monoclinic Ac2HgO4 (C2/m) was studied in HSE, where its calculated smallest direct gap equals 3.78 eV, its calculated SOC-corrected band gap equals 3.46 eV and its calculated smallest direct gap including spin–orbit coupling (SOC) equals 3.70 eV. monoclinic Ca6As3P (P2_1/c) was studied in r²SCAN+rVV10, where its calculated smallest direct gap equals 1.53 eV. rhombohedral PmBN2 (R-3c) was studied in HSE (remark: 4f levels left out), where its calculated smallest direct gap equals 3.28 eV. orthorhombic Y4TiSi2O9F6 (Cmcm) was studied in HSE, where its calculated smallest direct gap equals 4.58 eV and its calculated SOC-corrected band gap equals 4.58 eV. Within HSE, trigonal Bi3PoCl7 (P3m1) is found to have a calculated smallest direct gap of 3.26 eV, a calculated SOC-corrected band gap of 1.49 eV and a calculated smallest direct gap including spin–orbit coupling (SOC) of 1.86 eV. monoclinic RbMnInCl4 (P2_1/m) was studied in HSE, where its calculated smallest direct gap equals 3.46 eV. Within HSE, orthorhombic CaTi2O5 (Cmcm) is found to have a calculated smallest direct gap of 4.43 eV and a calculated SOC-corrected band gap of 4.41 eV. S (C2221) was studied in HSE, where its calculated smallest direct gap equals 2.80 eV and its calculated SOC-corrected band gap equals 2.60 eV. In the lab, S (orthorhombic, Fddd) shows a band gap of 2.6 eV. triclinic C18H34N4NiO14 (P-1) was studied in HSE, where its calculated smallest direct gap equals 4.18 eV. monoclinic double perovskite Sr2InNbO6 was studied in GW (G0W0@r²SCAN), where its calculated smallest direct gap equals 5.88 eV, its quasi-particle pole strength at the valence band top equals 0.76, its quasiparticle renormalization factor Z at the CBM equals 0.80, its calculated SOC-corrected band gap equals 5.75 eV and its calculated smallest direct gap including spin–orbit coupling (SOC) equals 5.87 eV. monoclinic V3CS3 (P2_1/m) was studied in HSE, where its calculated smallest direct gap equals 0.23 eV. triclinic C34H26 (P-1) was studied in HSE, where its calculated smallest direct gap equals 3.12 eV and its calculated SOC-corrected band gap equals 3.00 eV.